Calculated properties

compound  space group  method  remark  energy relative to the composition-weighted average of HgPo and HgTe in their Fm-3m forms [meV per atom]
tetragonal Hg2PoTe  P4/mmm, no. 123  SCAN  doubtful: it includes the strain energy of another functional's geometry  4.804